When tetragonal Ti$_5$MoGa$_2$H$_2$ in P4/mmm is calculated with r2SCAN meta-GGA, the modulus of rigidity is 55 GPa and the Young's modulus E is 148 GPa.
When orthorhombic Pa$_2$Fe$_3$Co in Pmna is calculated with r2SCAN meta-GGA, the modulus of rigidity is 39 GPa and the Young's modulus E is 108 GPa.
When trigonal Hf$_2$NH in P3m1 is calculated with r2SCAN meta-GGA, the modulus of rigidity is 119 GPa and the Young's modulus E is 299 GPa.
When CaCO3 in C2 is calculated with r2SCAN meta-GGA, the modulus of rigidity is 28 GPa and the Young's modulus E is 74 GPa. When CaCO3 (calcite, R-3c) is measured, the shear modulus is 31.81 GPa (298 K, Hill average of single-crystal stiffnesses, ultrasonic pulse) and the Young's modulus is 84.3 GPa.
We ran r2SCAN meta-GGA on monoclinic Se$_2$S in C2 and found that its modulus of rigidity is 7 GPa and its Young's modulus E is 17 GPa.
We ran r2SCAN meta-GGA on monoclinic K$_2$SnSi$_3$As$_6$ in C2/c and found that its modulus of rigidity is 17 GPa and its Young's modulus E is 45 GPa.
When trigonal Ca$_2$Bi$_2$Te$_5$ in P-3m1 is calculated with r²SCAN+rVV10, the modulus of rigidity is 20 GPa and the Young's modulus E is 51 GPa.
When monoclinic CaV$_2$O$_4$ in P2$_1$/c is calculated with r²SCAN+U, the modulus of rigidity is 101 GPa and the Young's modulus E is 257 GPa.
We ran r2SCAN meta-GGA on Mg6MnS8 in Fm-3m and found that its modulus of rigidity is 48 GPa and its Young's modulus E is 117 GPa.
When cubic Rb$_4$Sr$_{28}$Sn$_{11}$Bi$_{28}$ in P23 is calculated with r²SCAN+rVV10, the modulus of rigidity is 12 GPa and the Young's modulus E is 31 GPa.
When monoclinic NaSnBi$_3$ in P2$_1$/m is calculated with r2SCAN meta-GGA, the modulus of rigidity is 9 GPa and the Young's modulus E is 24 GPa.
When ZnBe4Se5 in R3m is calculated with r²SCAN+rVV10, the modulus of rigidity is 48 GPa and the Young's modulus E is 120 GPa.